DFT results

crystal & case & method & remark & reaction energy (each species adsorbed separately) [eV] \\
\hline
elementary step SiHOC(CH$_3$)(CHC(CH$_3$)(O))(ads) → acac(ads) + SiH(ads) on the Ru(0001) surface & acac: acetylacetonate & rev-vdW-DF2 & not checked against measurements & -0.05 \\